Task: estimate the DFT (r2SCAN) result for La2NiIr4As3 in P-4m2.
Answer: D(E_F) 0.37 per eV per atom

Task: estimate the DFT (r2SCAN) result for LaCuAuSn2 in P4/nmm.
Answer: reflectance at 450 nm 56 %, reflectance at 550 nm 56 %, reflectance at 633 nm 57 % and reflectance at 650 nm 58 %

Q: What does r2SCAN+U+rVV10 give for AgCrF6 in P-1?
A: The ⟨V_Bader⟩(Ag) is 14.8 Å3, the ⟨V_Bader⟩(Cr) is 6.3 Å3 and the ⟨V_Bader⟩(F) is 13.0 Å3.

Task: estimate the r2SCAN+rVV10 result for Rb2Ag2MgBr6 in C2/m.
Answer: hole mass along the b-axis 0.67 m_0, hole effective mass m_h* at 3° from [100] 1.6 m_0 and hole effective mass at 3° from the c* axis 16 m_0

Q: What does r2SCAN+U give for corundum-type Co2O3?
A: The energy offset between the first and second valence bands is 0.00 eV.

Q: What does r2SCAN+rVV10 give for C4H8N2OS in P21/c?
A: The energy above hull (E_hull) is 107 meV atom⁻¹, the atomization energy per atom is 4.37 eV/atom and the volumetric mass density is 1.45 g/cm^3.

Task: estimate the DFT (r2SCAN) result for TaNiCu2 in Pmmn.
Answer: average interband ε₂ between 800 and 2500 nm 27

Q: What does DFT (r2SCAN) give for Sc6SbSe2S3 in C2/m?
A: The width of the hyperbolic region is 0.48 eV and the average interband ε₂ between 800 and 2500 nm is 20.

Q: What does DFT (r2SCAN) give for Sr2Pd3AlGe4 in P-4m2?
A: The ω_p is 4.78 eV, the rms Fermi velocity ⟨v_F²⟩^(1/2) is 6.56 ×10⁵ m/s, the ρλ is 14.7 ×10⁻¹⁶ Ω m², the smallest principal plasma frequency is 3.21 eV, the maximum plasma energy ħω_p is 5.39 eV and the resistivity–mean free path product along the best axis is 11.9 ×10⁻¹⁶ Ω m².

Q: What does DFT (r2SCAN) give for Sc5Ir2Sn4 in Pbam?
A: The scandium 3d occupation number per atom is 1.9, the band center ε_3d − E_F of occupied Sc states is -2.28 eV, the iridium 5d occupation number per atom is 8.1, the band center ε_5d − E_F of occupied Ir states is -2.98 eV, the tin 5s occupation number per atom is 1.4 and the band center ε_5s − E_F of occupied Sn states is -8.00 eV.

Q: What does r2SCAN+rVV10 give for Ca2InBi4 in I4/mmm?
A: The L* value is 86, the CIELAB red-green coordinate a* is 1, the color parameter b* is 3 and the CIE 1976 a,b chroma is 3.

Task: estimate the DFT (r2SCAN) result for YAg2SbSe4 in P2/m.
Answer: rate of change of the band gap with pressure -49.4 meV/GPa, computed hydrostatic deformation potential of the gap (dE_g/dlnV) 3.01 eV, computed direct band gap deformation potential ∂E_g,dir/∂ln V 0.22 eV and bulk modulus of elasticity 60.9 GPa

Task: estimate the r2SCAN+rVV10 result for BiPt2Te2 in P63/mmc.
Answer: unscreened intraband plasma energy 4.15 eV, minimum principal-axis bare plasma energy ħω_p,min 3.83 eV, energy of the lowest plasmon mode 18.42 eV, plasmonic quality factor −ε_1/ε_2 at 633 nm 0.18, total solar absorptance of an opaque surface 36 % and fraction of daylight transmitted by a 10-nm-thick film 24 %

Task: estimate the DFT (r2SCAN) result for Ba2Pd3AgIn4 in P-4m2.
Answer: ρλ figure of merit along the worst transport axis 28.7 ×10⁻¹⁶ Ω m²

Task: estimate the r2SCAN+rVV10 result for 2H-TaSe2 in P63/mmc.
Answer: C11 170 GPa, C12 52.0 GPa, C13 7.4 GPa, C33 48.5 GPa and C44 9.9 GPa

Task: estimate the DFT (r2SCAN) result for Co3Ni in C2/m.
Answer: logarithmic volume derivative of the magnetic moment 0.51 and bulk modulus of elasticity 216 GPa

Task: estimate the r2SCAN+U result for Ba2UNbO6 in C2/m.
Answer: D(E_F) 0.27 per eV per atom

Task: estimate the DFT (r2SCAN) result for TaVRhPt in Pmmm.
Answer: C11 308 GPa, C12 167 GPa, C13 202 GPa, C22 445 GPa, C23 163 GPa and C33 325 GPa

Q: What does r2SCAN+rVV10 give for Cs2IrO2Cl4 in I4/mmm?
A: The effective mass of electrons in the (001) plane is 10 m_0 and the electron effective mass along the c axis is 13 m_0.

Q: What does DFT (r2SCAN) give for CaY2GaO in P4/mmm?
A: The elastic shear modulus is 57.8 GPa, the Young's modulus E is 140 GPa, the lateral contraction ratio ν is 0.21, the volumetric mass density is 4.86 g/cm^3, the bulk modulus of elasticity is 80.1 GPa and the A^U is 0.04.

Task: estimate the DFT (r2SCAN) result for Co3Ni2Pd2 in C2/m.
Answer: nearest-neighbour spacing d(Co–Co) 2.36 angstrom, nearest-neighbour bond length d(Co–Ni) 2.41 angstrom and nearest-neighbour bond length d(Co–Pd) 2.56 angstrom

Q: What does r2SCAN+rVV10 shifted to the HSE06 gap give for Mg2Al2Se4S in P-3m1?
A: The long-wavelength refractive index is 2.33, the electronic dielectric constant is 5.43, the refractive index at a wavelength of 589 nm is 2.44, the long-wavelength refractive-index anisotropy is 0.072, the birefringence at 589 nm is 0.089 and the direct-transition absorption onset at α = 1 × 10⁴ cm⁻¹ is 3.41 eV.

Q: What does r2SCAN+rVV10 give for CsAg2TaTe4 in Ama2?
A: The formation energy from the elements is -0.52 eV/atom.

Q: What does r2SCAN+U give for Ca3LaV4O12 in Pm?
A: The lanthanum 5d occupation number per atom is 1.2, the band center ε_5d − E_F of occupied La states is -5.01 eV, the lanthanum 4f occupation number per atom is 0.2, the band center ε_4f − E_F of occupied La states is -3.87 eV, the vanadium 3d occupation number per atom is 3.0 and the band center ε_3d − E_F of occupied V states is -4.09 eV.

Q: What does DFT (r2SCAN) give for Ti4IrSb2 in I4/mcm?
A: The D(E_F) is 0.47 per eV per atom.

Q: What does DFT (r2SCAN) give for Sc4In3Al in P4/mmm?
A: The average interband ε₂ between 800 and 2500 nm is 26.

Task: estimate the DFT (r2SCAN) result for Zr4RhN2 in Cmcm.
Answer: Zr 4d partial density of states at the Fermi level per eV per Zr atom 0.53, Rh 4d partial density of states at the Fermi level per eV per Rh atom 0.50 and N 2p partial density of states at the Fermi level per eV per N atom 0.077

Task: estimate the DFT (r2SCAN) result for Sc2AgSi2 in P4/mbm.
Answer: D(E_F) 0.51 per eV per atom

Task: estimate the r2SCAN+rVV10 shifted to the HSE06 gap result for C15H14O3 in Pc.
Answer: refractive index n_b at 589 nm 1.61, n at 589 nm along the indicatrix axis 16° from the crystallographic c axis 2.03 and refractive index at 589 nm for light polarized at 23° to a 2.58

Task: estimate the DFT (r2SCAN) result for HfPd2Au4 in C2/m.
Answer: unscreened intraband plasma energy 4.42 eV, minimum principal-axis bare plasma energy ħω_p,min 3.75 eV, total solar absorptance of an opaque surface 43 %, fraction of daylight transmitted by a 10-nm-thick film 22 %, width of the hyperbolic region 0.00 eV and average interband ε₂ between 800 and 2500 nm 32

Q: What does DFT (r2SCAN) give for Pd5Pt6Cu in Immm?
A: The D(E_F) is 1.61 per eV per atom.

Task: estimate the DFT (r2SCAN) result for BaVN3 in P21/m.
Answer: reflectance at 450 nm 36 %, reflectance at 550 nm 31 %, reflectance at 633 nm 38 % and reflectance at 650 nm 40 %